DFT results

Compound, System, Functional, Remark, Optical permittivity normal to (0001)
wurtzite-phase bulk Al0.86Sc0.14N, "ordered alloy with zigzag chains of the rarer cation, stress-free", PBEsol on r²SCAN+rVV10 geometries, not checked against measurements, 5.12